DFT results

HSE06 run on ordered Na₀.₅Li₁.₅SrS₂ [P3m1, no. 156] finished: theoretical band-gap energy = 3.91 eV
HSE06 run on OsSb₂O₆ [P1̄, no. 2] finished: theoretical band-gap energy = 1.53 eV
DD-r²SCANH run on Si₆B₇P₇H₃₆ [R3, no. 146] finished: theoretical band-gap energy = 9.15 eV
r²SCAN+rVV10 run on Bi3GaSe6 [R-3m] finished: theoretical band-gap energy = 0.00 eV
r²SCAN run on Cu₂ZrO₅ (copper zirconium oxide) [C2/m, no. 12] finished: theoretical band-gap energy = 0.00 eV
r²SCANh run on Sr₂₇Se₂₀S₆ [Fm3̄m, no. 225] finished: theoretical band-gap energy = 0.72 eV
r²SCAN run on ScZn₂Ge₃ (scandium zinc germanide) [I4/mmm, no. 139] finished: theoretical band-gap energy = 0.00 eV
r²SCANh run on Mo₂Si₂O₇ [C2/m, no. 12] finished: theoretical band-gap energy = 3.26 eV
r²SCAN+rVV10 run on FePdSnGeS₄ [Pc, no. 7] finished: theoretical band-gap energy = 0.66 eV
r²SCAN+rVV10 run on InGeSb [P3, no. 143] finished: theoretical band-gap energy = 0.00 eV
HSE06 run on BeAl₂SiP₄ [I4̄, no. 82] finished: theoretical band-gap energy = 1.98 eV
HSE06 run on SrCuZnF7 [P21/c] finished: theoretical band-gap energy = 3.63 eV